First-principles data

crystal	symmetry	functional	result
Gd₃N₂S	P-3m1, No. 164	r2SCAN	resistivity times mean free path along worst axis 103 ×10⁻¹⁶ Ω m²; spin polarisation of current 12 %
ScMoAl	Amm2, No. 38	r2SCAN	nearest neighbours (Mo–Mo) 2.54 Å; nearest neighbours (Mo–Al) 2.60 Å; nearest neighbours (Sc–Al) 3.00 Å
C₈H₁₄	P2₁/c, No. 14	r²SCAN+rVV10	mean electron mass 2.50 m_e
Nb₅In	P4/mmm, No. 123	r2SCAN	mean Bader basin volume (Nb) 18.1 Å³; mean Bader basin volume (In) 21.2 Å³
TaNb₁₄Rh	Cmmm, No. 65	r2SCAN	resistivity times mean free path along worst axis 9.45 ×10⁻¹⁶ Ω m²
V₂Fe₃Al	Cmmm, No. 65	r2SCAN	mean Bader basin volume (V) 9.9 Å³; mean Bader basin volume (Fe) 15.0 Å³; mean Bader basin volume (Al) 6.8 Å³
Mg2Pd2In	R-3m	r2SCAN	colour CIELAB (L*) 77; colour CIELAB (a*) 13; colour CIELAB (b*) 16; colour CIELAB (C*) 20
SrNiAs	I4₁md, No. 109	r2SCAN	reflectance (450 nm) 34 %; reflectance (550 nm) 44 %; reflectance (633 nm) 52 %; reflectance (650 nm) 53 %
Tl₃InSn₃S₈	R-3m, No. 166	r²SCAN+rVV10	permittivity at 633 nm (ε1) 9.9; permittivity at 633 nm (ε2) 5.0
MgInAlS₄	I-4, No. 82	r2SCAN	mean electron mass 0.34 m_e
K₂ZnSnBr₆	R3, No. 146	r²SCAN+rVV10	energy of formation -1.29 eV/atom
Bi₂CoPd₃O₈	P-1, No. 2	r²SCAN+U	plasma frequency 2.39 eV; rms Fermi velocity 3.50 ×10⁵ m/s; resistivity times mean free path 42.9 ×10⁻¹⁶ Ω m²; lowest plasma frequency 0.57 eV; highest plasma frequency 4.02 eV; resistivity times mean free path along best axis 17.2 ×10⁻¹⁶ Ω m²